First-principles data

Formula, Space group, System, Theory, Result
AlGa3InP5, R3m, under biaxial strain of +1.5% in the (0001) plane, PET-OMat-S (machine-learned potential), strain-induced change in total energy 4.822 meV atom⁻¹; mean in-plane normal stress in the tension-positive convention 2.288 GPa
Heusler Ag2InLi, Fm-3m, "+2% [111] uniaxial strain, lateral dimensions fixed", CHGNet 0.3.0 (machine-learned potential), strain-induced change in total energy 1.212 meV atom⁻¹; uniaxial stress σ (positive in tension) 1.065 GPa
HInO2, Pmn21, under biaxial strain of -3.6% in the (001) plane, DFT (PBE), strain-induced change in total energy 19.84 meV atom⁻¹; mean in-plane normal stress in the tension-positive convention -8.594 GPa
AlGaInP3, P3m1, under biaxial strain of -1% in the (0001) plane, PET-OMAD-S+D3(BJ) (machine-learned potential), strain-induced change in total energy 2.149 meV atom⁻¹; mean in-plane normal stress in the tension-positive convention -1.641 GPa
FeO6RuSr2, P4/mmm, +1.5% strain applied along the [110] axis, MACE-MPA-0 (machine-learned potential), strain-induced change in total energy 1.516 meV atom⁻¹; uniaxial stress σ (positive in tension) 2.522 GPa
Ba2O6TiZr, P4/mmm, -1% strain applied along the [001] axis, rigid-ion Morse (force field), strain-induced change in total energy 1.124 meV atom⁻¹; uniaxial stress σ (positive in tension) -2.636 GPa
MgO3Zn2, P63mc, under biaxial strain of +2% in the (10-10) plane, rigid-ion Morse (force field), strain-induced change in total energy 4.202 meV atom⁻¹; mean in-plane normal stress in the tension-positive convention 2.916 GPa
beta-yttrium disilicate, -, +1% strain applied along the [001] axis, PET-OMat-S (machine-learned potential), strain-induced change in total energy 0.476 meV atom⁻¹; uniaxial stress σ (positive in tension) 1.177 GPa
Co5Pd, P-6m2, under biaxial strain of -1.2% in the (11-20) plane, MEAM (force field), strain-induced change in total energy 3.874 meV atom⁻¹; mean in-plane normal stress in the tension-positive convention -4.394 GPa
Al3AsSb2, Imm2, under biaxial strain of -3% in the (001) plane, DFT (PBE), strain-induced change in total energy 14.46 meV atom⁻¹; mean in-plane normal stress in the tension-positive convention -2.847 GPa
Fe3NiPt, P4mm, +1.6% strain applied along the [001] axis, PET-OMat-S (machine-learned potential), strain-induced change in total energy 0.843 meV atom⁻¹; uniaxial stress σ (positive in tension) 1.357 GPa
KLiNb2O6, C2, "+2.4% (001) biaxial strain, out-of-plane dimension fixed", DFT (PBEsol), strain-induced change in total energy 10.20 meV atom⁻¹; mean in-plane normal stress in the tension-positive convention 5.042 GPa
ordered TiSi0.75Ge0.25, Pmmm, under biaxial strain of -2% in the (010) plane, PET-OMat-S (machine-learned potential), strain-induced change in total energy 9.647 meV atom⁻¹; mean in-plane normal stress in the tension-positive convention -5.189 GPa
h-boron nitride, -, under biaxial strain of -3% in the (0001) plane, GFN1-xTB (tight binding), strain-induced change in total energy 61.31 meV atom⁻¹; mean in-plane normal stress in the tension-positive convention -38.21 GPa
GeO6SnZn2, R3, "+1.5% (10-10) biaxial strain, out-of-plane dimension fixed", rigid-ion Morse (force field), strain-induced change in total energy 6.845 meV atom⁻¹; mean in-plane normal stress in the tension-positive convention 6.880 GPa
Os2Si2Th, I4/mmm, +3% strain applied along the [001] axis, SevenNet-0 (machine-learned potential), strain-induced change in total energy 6.649 meV atom⁻¹; uniaxial stress σ (positive in tension) 3.980 GPa
GeSi10Sn, Cm, under biaxial strain of -1.2% in the (001) plane, DFT (PBEsol), strain-induced change in total energy 3.671 meV atom⁻¹; mean in-plane normal stress in the tension-positive convention -2.284 GPa
HfPtSe4, C2/m, under biaxial strain of -0.8% in the (100) plane, r2SCAN+D3(BJ), strain-induced change in total energy 1.293 meV atom⁻¹; mean in-plane normal stress in the tension-positive convention -1.030 GPa
GaAlN2, P3m1, +3.6% uniaxial strain along [1-100], PBE+D3(BJ), strain-induced change in total energy 12.67 meV atom⁻¹; uniaxial stress σ (positive in tension) 10.45 GPa
lanthanum oxide, P-3m1, under biaxial strain of +1.2% in the (10-10) plane, PET-MAD-S 1.6 (machine-learned potential), strain-induced change in total energy 1.282 meV atom⁻¹; mean in-plane normal stress in the tension-positive convention 1.106 GPa
Ruddlesden–Popper Ba3O7Zr2, -, "[110], [001] shear strain component = +3%", rigid-ion Morse (force field), strain-induced change in total energy 1.780 meV atom⁻¹; tangential stress 1.192 GPa
K2LiS4V, Fddd, under biaxial strain of -1% in the (001) plane, PET-MAD-S 1.6 (machine-learned potential), strain-induced change in total energy 0.640 meV atom⁻¹; mean in-plane normal stress in the tension-positive convention -0.407 GPa
In2PAs, P-4m2, +2% uniaxial strain along [001], DFT (PBE), strain-induced change in total energy 1.760 meV atom⁻¹; uniaxial stress σ (positive in tension) 1.034 GPa
Ba2HfS4, I4/mmm, "+1.5% biaxial strain in the (100) plane, other dimensions held", DFT (PBE), strain-induced change in total energy 5.338 meV atom⁻¹; mean in-plane normal stress in the tension-positive convention 1.967 GPa